Computed values

Crystal & Space group & Case & Theory & Calculated band gap [eV] \\
\hline
V3Mo2Ru & P4/mmm & (101) surface, 11.4 Å film & PBEsol & 0.00 \\
triclinic Nb2MoWS6Se2 & P1, #1 & - & r2SCAN-L & 0.00 \\
(001) orthorhombic ScTi3 surface & Pmmn, #59 & 10.4 Å slab & HISS & 0.00 \\
(110) tetragonal TiNiAl2 surface & P4/mmm, #123 & 6.0 Å slab & r2SCAN & 0.00 \\
(100) tetragonal Hf2Al surface & I4/mcm, #140 & 6.8 Å slab & HSE06 & 0.00 \\
Nb2MnPd & P4/mmm & (110) surface, 6.1 Å film & HSE06 & 0.00 \\
TaRh2 & - & (001) slab, thickness of about 12 Å, with substitution of the outermost Rh by Ni & HSE06 & 0.00 \\
tetragonal RaPo3 & P4/mbm, #127 & - & PBEsol & 0.51 \\
monoclinic ZnIn2SeS3 & Cm, #8 & - & B1WC & 2.18 \\
TlAgSnFCl5 & Imm2 & - & HSE06 & 2.98 \\
(101) tetragonal PdNi2Al3 surface & P4/mmm, #123 & 8.3 Å slab & HISS & 0.00 \\
trigonal GaSF & P3m1, #156 & 2D sheet, 1-layer-thick film & rVV10 & 3.12 \\
orthorhombic Ca2Nb2SnGe & Cmcm, #63 & - & HSE06 & 0.00 \\
(100) orthorhombic SrPd2Sb surface & Pnma, #62 & 3.9 Å slab & HISS+SOC & 0.00 \\
orthorhombic Pd2S3 & Pmmn, #59 & 2D sheet, 1-layer-thick film & HSE06+D3 & 1.49 \\
Ni2Sn3 & - & (0001) slab, with a thickness of about 11 Å & HSE12 & 0.00 \\